[B2GP-PLYP-D3(BJ)//ωB97X-D3(BJ)] gas-phase dissociative ionization e⁻ + Mo(iPrCp) → Mo + iPrCp⁺ (rearranged) + 2 e⁻ (remark: not checked against measurements): minimum energy thermochemically required for the reaction at 0 K = 9.45 eV
[r2SCAN meta-GGA] low-density a-InGaZnO₄ model with ρ = 5.24 g·cm⁻³, O atom (bonded to 1 In, 1 Ga and 1 Zn; 2.94 Å from the defect) at an O vacancy (charge +2; the missing O was bonded to 1 In and 2 Ga; nearest metals Ga at 1.9 Å, Ga at 2.0 Å, In at 2.6 Å, In at 3.0 Å and Zn at 3.5 Å) (remark: not checked against measurements; a learned potential made the glass; without the cell's charged background, about 0.2 eV higher per unit of positive charge; with the core hole its sign may differ): ΔE_B(O 1s, initial state) with respect to the pristine-film O average = 0.26 eV, O 1s BE shift (initial state only, same atom, defective minus pristine) = 0.03 eV
[ωB97M-V//r2SCAN+rVV10 with a CCSD(T) cluster correction] β-Si₃N₄(0001) surface terminated with 6.0 OH nm⁻² and 6.0 NH nm⁻², reaction OH* + aniline → NHPh* + H2O, simulation cell cross-section 1.50 nm² (remark: r2SCAN+rVV10 missed its lab check on barriers; the slab has a lower form): ΔE‡ relative to the separated reactants = 1.88 eV
[CCSD(T)//PBE0-D3(BJ)] gas-phase reaction La(NEtMe)3 → LaH(NEtMe)2 + MeN=CHMe (remark: not checked against measurements; the saddle lies below the separated products): single-step barrier height in enthalpy at 298 K = 87.7 kJ mol⁻¹
[transition-state theory on r2SCAN+rVV10] Cu₂O(100) model of the Cu native oxide, with 5.6 bridging OH sites per nm², reaction O-H* + Si(nPr)(OMe)3 → O-Si(nPr)(OMe)2* + MeOH (Si(nPr)(OMe)3 = trimethoxy(propyl)silane), surface cell area 1.43 nm², p = 10 Pa (remark: not checked against measurements): Arrhenius activation energy for desorption of the gaseous product at 250 °C = 0.53 eV, log10 of the prefactor of desorption of the gaseous product in s⁻¹ at 250 °C = 16.4, log10(k_des/s⁻¹) of the gaseous product at 250 °C = 11.3
[PBE0-D3(BJ)//ωB97X-D3(BJ)] the gas-phase ion-pair formation e⁻ + Mg(iPr)Cl → MgCl⁻ + iPr⁺ + e⁻ (remark: not checked against measurements): minimum energy thermochemically required for the reaction at 0 K = 7.85 eV
[optB86b-vdW on r2SCAN geometries] cubic ZrN (Fm3̄m), vacancy-mediated silver diffusion, substituting for N, as a complex with a vacant N site (remark: the same calculation in r2SCAN missed its lab check): extrinsic diffusion activation energy (fixed vacancy concentration) = 3.25 eV
[transition-state theory on optB88-vdW//r2SCAN+rVV10] clean (110) facet of W, reaction MoCl5 → MoCl5* (between the inhibitors) at a full inhibitor layer of hexanethiol (bound by HexSH → C6H13S* + ½ H2; 6.1 per nm²), less one molecule per cell,, surface cell area 1.48 nm², p = 10 Pa (remark: not checked against measurements; each molecule is taken to wait as the bound ion; from a constrained structure, not a true saddle; the adsorbed precursor is ionized, so this holds only at about one per cell; the inhibitors move aside, over an unknown barrier; the reference layer relaxed to a lower form; the top may be a constrained point on the way into the layer; with estimated vibrations): base-10 logarithm of the per-site net rate in s⁻¹ at 250 °C, assuming no competing reactions = -1.5, base-10 logarithm of the per-site net rate in s⁻¹ at 400 °C, assuming no competing reactions = 1.0, base-10 logarithm of the per-site net rate in s⁻¹ at 550 °C, assuming no competing reactions = 0.8
[ωB97M-V//ωB97X-D3(BJ)] gaseous SnMe(vinyl), name: methyl(vinyl)tin: Sn 5p character of the added electron's orbital in the geometry-optimised anion = 88 %, C 2p character of the added electron's orbital in the geometry-optimised anion = 10 %, root-mean-square radius of the excess electron's orbital at the optimized anion geometry = 2.3 angstrom
[r2SCAN on r2SCAN+rVV10 geometries] vacuum-separated HfO₂ (1̄11) slab containing 6 cation layers and constructed from the monoclinic structure (space group P21/c), bare, doped with 1 Ce for Hf per 44 Å² cell, dopants in the middle layers (remark: not checked against measurements): solution energy (taking up fluorite CeO2 and giving off monoclinic HfO2) = 1.010 eV per Ce, absolute value of the change in the vacuum potential jump on dopant incorporation = 0.04 eV
[transition-state theory on optB88-vdW//r2SCAN+rVV10] a-HfO₂ (6.7 OH/nm²), reaction CH3S* + H* → MeSH at a full inhibitor layer of methanethiol (bound by MeSH + OH* → CH3S* + H2O; 3.3 per nm²), simulation cell cross-section 1.19 nm² (remark: r2SCAN+rVV10 missed its lab check on layers' densities and losses; one patch of a glass that a learned potential made; with estimated vibrations): Arrhenius activation energy for desorption of the gaseous product at 250 °C = 1.27 eV, log10(k_des/s⁻¹) of the gaseous product at 250 °C = 4.7
[B2GP-PLYP-D3(BJ)//ωB97X-D3(BJ)] dissociation of gaseous BiH into Bi and H atoms (remark: not checked against measurements): BDE(0 K) = 2.12 eV
[ωB97X-D3(BJ)] gas-phase ligand exchange Ru(C2H5)Cp(CO)2 + SiH3N(CH3)2 → Ru(N(CH3)2)Cp(CO)2 + SiH3CH2CH3: transition-state entropy at 298 K and 1 bar (relative to the separated reactants, singlet path) = -213.6 J/(mol K), zero-point contribution to the transition-state enthalpy (relative to the separated reactants, singlet path) = 1.7 kJ/mol
[transition-state theory on optB88-vdW//r2SCAN+rVV10] a-Al₂O₃ (7.2 OH/nm²), reaction O-H* + Ru(C6H6)(chd) → O-Ru(chd)(C6H6·H)* (Ru(C6H6)(chd) = (benzene)(1,3-cyclohexadiene)ruthenium), surface cell area 1.11 nm², p = 10 Pa (remark: r2SCAN+rVV10 missed its lab check on sticking probabilities; a lower path may exist; includes a surface proton's move; one patch of a glass that a learned potential made; the product can fall back, so it assumes a further step that takes 1 s; the slab has a lower form; with estimated vibrations): base-10 logarithm of the per-site net rate in s⁻¹ at 150 °C, assuming no competing reactions = -12.5, base-10 logarithm of the per-site net rate in s⁻¹ at 250 °C, assuming no competing reactions = -12.7, base-10 logarithm of the per-site net rate in s⁻¹ at 350 °C, assuming no competing reactions = -13.1, base-10 logarithm of the per-site net rate in s⁻¹ at 450 °C, assuming no competing reactions = -13.4
[scalar-relativistic MP2] isolated neutral Rb–Te atom pair, lowest electronic state obtained, classical binary collision, repulsive part of the potential only, energy in the centre-of-mass frame (remark: not checked against measurements): momentum transfer cross-section σ_mt at a collision energy of 100 eV = 5.63 Å², momentum transfer cross-section σ_mt at a collision energy of 300 eV = 3.42 Å², momentum transfer cross-section σ_mt at a collision energy of 1000 eV = 1.86 Å², momentum transfer cross-section σ_mt at a collision energy of 3000 eV = 0.974 Å²
[DFT (PBEsol)] α-cristobalite SiO₂(101) at a coverage of 4.9 NH₂ nm⁻², band of the symmetric N-H stretch of hydrogen-bonded NH2 bonded to Si (one mode per cell) at the reacting site after the step N-H* + Hf(NEtMe)4 → N-Hf(NEtMe)3* + HNEtMe, supercell cross-section 1.6 nm² (remark: not checked against measurements; one of several forms of this termination; the product may have lower forms; rough, from few k-points): IR intensity per cell summed over both in-plane directions = 210 km/mol
[HSE06 ΔSCF on r2SCAN+rVV10 geometries] hydroxylated wurtzite ZnO(0001), with 5.6 bridging OH per nm², C atom (in C2H6GaO; bonded to 3 H and C) of the adsorbed product of the step O-GaEt2* + H2O → O-GaEt(OH)* + C2H6 (earlier: GaEt3 binds at O-H and loses Et as C2H6), coverage 0.92 per nm² (remark: its lab check passed, but had no case like this; the slab has an unscreened polarization field; the slab's own field lowers the top's lines by roughly 0.2 eV against the substrate's; the product may have lower forms): E_B(C 1s) (adsorbate-free surface E_vac = 0, calibrated to one experimental line) = 288.56 eV
[PBEsol on HSE06 geometries] monoclinic ZrO₂, substitutional fluorine impurity at the oxygen site, charge 0, spin 1/2, on the O site with 3 Zr at a mean 2.09 Å, about C1 symmetry, nucleus: Zr with 6 O at 2.09 to 2.29 Å and 1 F at 2.22 Å, with the most spin: Voronoi spin population of the atom = 0.242 electrons
[CCSD(T)//ωB97X-D3(BJ)] gas-phase formation of TiHF₃ and SiF(CH₃)₃ from TiF₄ and SiH(CH₃)₃ via ligand exchange (remark: not checked against measurements): H(products) − H(reactants) at 298 K = 39.6 kJ mol⁻¹
[r2SCAN on r2SCAN+rVV10 geometries] clean Si-Co-Si trilayer-terminated CoSi₂(111), O atom (bonded to H and C; donating an H bond to O) of intact adsorbed acetylacetone (enol), surface coverage 0.91 nm⁻²: ground-state QTAIM charge of O = -1.23 e, Bader charge of O with the core hole (hole charge included) = -0.80 e, Bader electrons gained by the adsorbate upon core-hole creation (overestimates the charge transfer) = 0.67
[HSE06 on r2SCAN+rVV10 geometries] tetragonal (P42/nmc) HfO2 with uncompensated vacancies on 1.56% of the O sites, clamped to the polar phase's (001) plane at 0% biaxial strain, in its own lowest orientation, Hf32O63 cell (remark: not checked against measurements): calculated band gap (counting any defect levels) = 2.65 eV
[transition-state theory on rev-vdW-DF2//r2SCAN+rVV10] clean (110) facet of Mo, reaction MoO2Cl2 → MoOCl2* + O* at a full inhibitor layer of pyrrole (bound by pyrrole → C4H4N* + ½ H2; 4.6 per nm²), surface cell area 1.54 nm², p = 10 Pa (remark: not checked against measurements; from a constrained structure, not a true saddle; includes a rearrangement of the surface; the inhibitors move aside, over an unknown barrier; the top may be a constrained point on the way into the layer; with estimated vibrations): decadic logarithm of the reverse reaction rate constant, k in s⁻¹, at 400 °C = 4.0
[DFT (PBEsol)] wurtzite AlN co-doped with Zn (16.7% of cation sites) and Zr (16.7% of cation sites), (0001) thin film under -2% biaxial strain, one quasirandom Al₃₂Zn₈Zr₈N₄₈ supercell, monodomain state (remark: not checked against measurements): elastic constant C11 = 311 GPa, elastic constant C12 = 153 GPa, elastic constant C13 = 126 GPa, elastic constant C33 = 291 GPa, elastic constant C44 = 74 GPa
[PBE0-D3(BJ)] gaseous [AlF3]2: molecular dipole moment = 0.01 D, ε_HOMO = -12.02 eV, calculated E_LUMO − E_HOMO = 10.56 eV, vibrational zero-point energy = 46.7 kJ mol⁻¹, S°(298 K) = 388 J/(mol K), strongest IR band position (harmonic) = 977 cm⁻¹
[a collision-limit estimate on CCSD(T)//PBE0-D3(BJ)] gas-phase reaction SiI3 → SiI2 + I (remark: not checked against measurements): log₁₀ of the upper-bound high-pressure-limit rate coefficient in s⁻¹ at 200 °C = 0.4, log₁₀ of the upper-bound high-pressure-limit rate coefficient in s⁻¹ at 300 °C = 3.2, log₁₀ of the upper-bound high-pressure-limit rate coefficient in s⁻¹ at 400 °C = 5.2
[B2GP-PLYP-D3(BJ)//ωB97X-D3(BJ)] cleavage of the Ga(OH₂)–Cl bond in gas-phase GaCl(OH₂) (remark: not checked against measurements): BDE(0 K) = 4.84 eV
[rev-vdW-DF2//r2SCAN+rVV10] (101̄4) NiCl₂ surface, reaction Ni* + 2 Cl* + 2 CH4(g) → Ni vacancy + Ni(CH3)2(g) + 2 HCl(g) at a top Ni atom (originally bonded to 5 Cl), 1.44 nm^2 surface supercell (remark: r2SCAN+rVV10 missed its lab check on which materials etch; another spin state is close in energy; its electronic state is in doubt): net reaction energy per atom removed = 5.66 eV
[transition-state theory on PBEsol with r2SCAN+rVV10's prefactor] single Al atom adsorbed on Al(110) (remark: the same calculation in r2SCAN+rVV10 missed its lab check on barriers): surface-diffusion hop rate per path, lowest-barrier direction, 25 °C = 1800 s⁻¹, surface-diffusion hop rate per path, lowest-barrier direction, 100 °C = 140000 s⁻¹, surface-diffusion hop rate per path, lowest-barrier direction, 250 °C = 2e+07 s⁻¹, surface-diffusion hop rate per path, lowest-barrier direction, 400 °C = 3.1e+08 s⁻¹
[HSE06-D3(BJ)//r2SCAN+rVV10] a-Si₂N₂O (1.7 NH₂ nm⁻², 3.4 OH nm⁻², 3.4 NH nm⁻²), etch step (*NH)2(*O)Si(OH) + HCl(g) → (*NH)2(*O)SiCl + H2O(g) (HCl replacing OH), fourfold-coordinated Si, initially 1.62/1.66 Å from its O neighbors and 1.70/1.73 Å from its N neighbors, 1.62 Å bond dissociates, 1.18 nm² simulation cell (remark: its edge-sharing tetrahedra may be unusually reactive; one patch of a glass that a learned potential made; one site of one small amorphous model; the surface is metastable, as it has a lower form): calculated thin-slab E_gap incl. surface states after reaction and desorption of any volatile product = 5.20 eV, highest occupied energy level of the slab relative to vacuum after the reaction step and removal of any gaseous product = -6.23 eV, lowest unoccupied energy level of the slab relative to vacuum after the reaction step and removal of any gaseous product = -1.03 eV
[r2SCAN on r2SCAN+rVV10 geometries] H/Si₀.₅Ge₀.₅(100)-(2×1) with two H per dimer, one on each atom, C atom (in C2H5; bonded to 3 H and C) of reacted C2H4 (turned into C2H5 (with H from the slab, on Si)), surface coverage 0.82 nm⁻² (remark: one random arrangement of the alloy; other products may be lower): ground-state QTAIM charge of C = -0.03 e, Bader charge of C with the core hole (hole charge included) = -1.11 e, Bader electrons gained by the adsorbate upon core-hole creation (overestimates the charge transfer) = 0.19
[rev-vdW-DF2] H/Si(001)-(2×1), band of the wag of GeH2 bonded to two Si (mixed with the twist of GeH2 bonded to two Si; one mode per cell) at the reacting site before the step H* + H* → H2(g) (with one atom from each of two neighbouring top atoms that aren't dimerised (SiH-H and GeH-H); each site atom also has an outer H), supercell cross-section 2.4 nm²: harmonic frequency ω = 559 cm⁻¹
[r2SCAN+rVV10//rev-vdW-DF2] cyclo[CH₂CH₂CH₂CH₂CHCH]_ads → cyclo[CH₂CH₂CH₂CHCHCH]_ads + H_ads at the cobalt (0001) surface (remark: the same calculation in rev-vdW-DF2 missed its lab check): reaction barrier measured from the adsorbed reactant = 0.39 eV, apparent activation energy relative to the gas-phase reactant = -0.90 eV